Calculated properties

amorphous InGaO_x (In/Ga = 2/1), O atom (bonded to 2 In and 2 Ga at 1.90 to 2.30 Å), pristine structure from quench run 4 by HSE06 on r2SCAN geometries (remark: such values missed their lab check; a learned potential made the glass) → NQCC C_Q for ¹⁷O 2.90 MHz
amorphous InGaO_x (In/Ga = 1/5), O atom (bonded to 1 In and 3 Ga; 3.60 Å from the defect) at an O vacancy (charge +2; the missing O was bonded to 1 In and 2 Ga; nearest metals Ga at 2.2 Å, Ga at 2.4 Å, Ga at 2.8 Å, Ga at 2.8 Å and In at 2.9 Å) by LAK on r2SCAN geometries (remark: such values missed their lab check; a learned potential made the glass) → NQCC C_Q for ¹⁷O -1.65 MHz
a-Ga2O3, O atom (bonded to 3 Ga; 3.73 Å from the defect) at interstitial H (charge +1; as a hydroxyl; nearest metals Ga at 2.3 Å, Ga at 2.4 Å, Ga at 2.4 Å, Ga at 2.5 Å and Ga at 2.9 Å) by HSE06 on r2SCAN geometries (remark: such values missed their lab check; a learned potential made the glass) → NQCC C_Q for ¹⁷O 5.33 MHz
amorphous indium gallium zinc oxide with an atomic ratio of In:Ga:Zn = 3:2:1, O atom (bonded to 3 In and 1 Ga at 1.94 to 2.50 Å), pristine structure from quench run 5 by HSE06 on r2SCAN geometries (remark: such values missed their lab check; a learned potential made the glass) → NQCC C_Q for ¹⁷O 4.16 MHz
amorphous Ga-Zn oxide (Ga:Zn = 1:5), O atom (bonded to 1 Ga and 2 Zn; 2.74 Å from the defect) at an O vacancy holding one H (charge -1; as H on metal; the missing O was bonded to 4 Zn; nearest metals Zn at 1.6 Å, Zn at 1.8 Å, Zn at 2.1 Å, Zn at 2.3 Å and Zn at 3.1 Å) by HSE06 on r2SCAN geometries (remark: such values missed their lab check; a learned potential made the glass; it may ionize in a larger cell; metals trap two of the electrons, and in HSE06 such forms are almost never as stable as charge +1) → NQCC C_Q for ¹⁷O 4.99 MHz
amorphous indium gallium zinc oxide with an atomic ratio of In:Ga:Zn = 1:4:1, O atom (bonded to 1 In and 2 Ga; 2.66 Å from the defect) at an O vacancy (charge +2; the missing O was bonded to 1 In, 1 Ga and 1 Zn; nearest metals Ga at 2.4 Å, Zn at 2.6 Å, In at 2.6 Å, Ga at 2.8 Å and Ga at 2.9 Å) by HSE06 on r2SCAN geometries (remark: such values missed their lab check; a learned potential made the glass) → NQCC C_Q for ¹⁷O 5.68 MHz
amorphous indium gallium zinc oxide with an atomic ratio of In:Ga:Zn = 1:3:6, O atom (bonded to 1 Ga and 3 Zn; 2.80 Å from the defect) at an O vacancy holding one H (charge -1; as H on metal; the missing O was bonded to 1 Ga and 2 Zn; nearest metals Ga at 1.8 Å, Zn at 1.9 Å, Zn at 2.5 Å, Ga at 2.9 Å and Zn at 3.4 Å) by LAK on r2SCAN geometries (remark: such values missed their lab check; a learned potential made the glass; it may ionize in a larger cell; metals trap two of the electrons, and in HSE06 such forms are almost never as stable as charge +1) → NQCC C_Q for ¹⁷O 2.54 MHz
amorphous indium gallium zinc oxide with an atomic ratio of In:Ga:Zn = 2:1:3, O atom (bonded to 2 In and 2 Zn at 1.99 to 2.18 Å) (the lower in coupling of 2 such), pristine structure from quench run 4 by HSE06 on r2SCAN geometries (remark: such values missed their lab check; a learned potential made the glass; the sign means little, as η is near 1) → NQCC C_Q for ¹⁷O -2.95 MHz
low-density non-crystalline InGaZnO4 (mass density 5.24 g/cm³), O atom (bonded to 3 In; 3.52 Å from the defect) at an O vacancy with one H 4.2 Å away (charge -1; as H on metal; the missing O was bonded to 2 In and 1 Zn; the metals nearest to the vacant site are In at 1.6 Å, In at 1.8 Å, Zn at 2.2 Å, Zn at 2.6 Å and In at 3.4 Å) by DFT-r2SCAN (remark: such values missed their lab check; a learned potential made the glass; metals trap two of the electrons, and in HSE06 such forms are almost never as stable as charge +1; the sign means little, as η is near 1) → NQCC C_Q for ¹⁷O 1.96 MHz, η (EFG) 0.91
amorphous InZnO_x (In/Zn = 1/3), O atom (bonded to 4 Zn; 3.87 Å from the defect) at an O vacancy (charge 0; the missing O was bonded to 1 In and 3 Zn; nearest metals In at 1.7 Å, Zn at 1.8 Å, Zn at 2.1 Å, Zn at 2.5 Å and In at 3.3 Å) by HSE06 on r2SCAN geometries (remark: such values missed their lab check; a learned potential made the glass; it may ionize in a larger cell) → NQCC C_Q for ¹⁷O 3.90 MHz
amorphous GaZnO_x (Ga/Zn = 1/1), O atom (bonded to 4 Zn; 3.72 Å from the defect) at an O vacancy (charge +2; the missing O was bonded to 3 Ga; nearest metals Ga at 1.8 Å, Ga at 1.8 Å, Ga at 2.3 Å, Zn at 3.3 Å and Zn at 3.4 Å) by DFT-r2SCAN (remark: such values missed their lab check; a learned potential made the glass; includes a lasting rearrangement of the glass) → NQCC C_Q for ¹⁷O 2.93 MHz, η (EFG) 0.67
amorphous In-Ga oxide (In:Ga = 1:2), O atom (bonded to 2 In and 1 Ga; 3.87 Å from the defect) at an O vacancy (charge 0; the missing O was bonded to 3 Ga; nearest metals Ga at 1.6 Å, Ga at 2.0 Å, Ga at 2.1 Å, In at 3.3 Å and Ga at 3.4 Å) by LAK on r2SCAN geometries (remark: such values missed their lab check; a learned potential made the glass; includes a lasting rearrangement of the glass; the sign means little, as η is near 1) → NQCC C_Q for ¹⁷O 3.80 MHz